{"compound": "WF6 adsorbed on hydroxylated monoclinic HfO2(-111), with 2.3 terminal OH and 2.3 bridging OH per nm²", "system": "coverage 0.76 per nm², intact", "method": "r²SCAN+rVV10", "shortest bond from adsorbate F to surface Hf [Å]": 2.09, "shortest bond from adsorbate W to surface O [Å]": 1.95, "shortest hydrogen bond (O-H···F, from the surface's H to the acceptor) [Å]": 2.15, "largest change in W-F bond length on adsorption [Å]": 0.315}